{"formula": "LiRhTl₂", "sg": "Fm-3m", "xc": "DFT-PBEsol", "net magnetization [μB/atom]": 0.00}
{"formula": "CsSn₂Br₅", "sg": "I4/mcm", "xc": "r2SCAN+rVV10", "net magnetization [μB/atom]": 0.00}
{"formula": "ordered Mg₀.₅Hg₀.₅Br₂", "sg": "R-3m", "xc": "HSE06+D3", "net magnetization [μB/atom]": 0.00}
{"formula": "LuPdTe", "sg": "F-43m", "xc": "DFT (r2SCAN)", "net magnetization [μB/atom]": 0.00}
{"formula": "ScRhBi", "sg": "P-62c", "xc": "DFT (r2SCAN)", "net magnetization [μB/atom]": 0.00}
{"formula": "AgAu3O4", "sg": "P-1", "xc": "vdW-DF3-opt2", "net magnetization [μB/atom]": 0.00}
{"formula": "Ca₂Mn₅Sn₃", "sg": "I4/mmm", "xc": "DFT (r2SCAN)", "remark": "the magnetic order is undecided", "net magnetization [μB/atom]": 0.00}
{"formula": "KLiS", "sg": "P213", "xc": "DFT (r2SCAN)", "net magnetization [μB/atom]": 0.00}